{"compound": "Ti3Pd5", "space_group": "P4/mmm", "method": "AM05", "density of states within about 0.4 eV of the Fermi level [states/eV per atom]": 0.772}
{"compound": "ZnGeN2", "space_group": "R3m", "system": "(11-20) surface, 9.7 Å film", "measured": "bulk ZnGeN2 (Pna21): band gap = 3.4 eV (direct)", "method": "DFT (LDA)", "computed smallest direct gap [eV]": 0.305}
{"compound": "GaAl2As3", "space_group": "Imm2", "system": "(100) surface, 4.0 Å film", "method": "DFT-PBEsol", "surface energy [J/m²]": 0.64}
{"compound": "HfNbO4", "space_group": "P21/c", "method": "BLYP", "remark": "doubtful", "density of states within about 0.4 eV of the Fermi level [states/eV per atom]": 0.536}